Calculations on Ba2ZrTiO6 [Fm-3m] with GGA-PBEsol yield a calculated lowest direct bandgap of 2.387 eV. With GGA-PBEsol, we obtain for orthorhombic TiV2NbO8 [Cmmm, No. 65] a unit-cell edge length a of 6.514 Å, a b-axis length of 6.535 Å, a unit-cell parameter c of 5.868 Å, a calculated density of 4.928 g/cc, a mean NN distance of 1.943 Å and a shortest bond length from V to its first coordination sphere of 1.909 Å. With GGA-PBE, we obtain for TiTaCSi [R3m] a volume of 13.6 A^3/atom. With GGA-PBEsol, we obtain for cubic ordered Sn0.625Si0.375 [P-43m, No. 215] a G_VRH of 31.48 GPa, an isotropic Young's modulus in the Voigt–Reuss–Hill (VRH) scheme of 79.26 GPa, an elastic stiffness coefficient c11 of 85.51 GPa, an elastic stiffness coefficient c12 of 39.40 GPa, an elastic stiffness coefficient c44 of 38.78 GPa and a polycrystalline Poisson's ratio ν (Hill average) of 0.259. With GGA-PBE, we obtain for tetragonal GeSi2 [I-4m2, No. 119] (-2% [001] uniaxial strain) a mh* (harmonic average over directions) of 0.190 m0. With HSE06@PBE, we obtain for monoclinic In2Al2GaSb5 [C2, No. 5] a calculated E_gap of 1.15 eV. In experiments on NiSi2 (Fm-3m), the formation enthalpy is -94.2 kJ/mol (298 K). With GGA-PBE, we obtain for CaF2-type NiSi2 a formation energy of -0.35 eV atom⁻¹. With PET-OMAD-S (machine-learned potential), we obtain for rhombohedral CSi7 [R3, No. 146] a volume of 15.5 A^3/atom.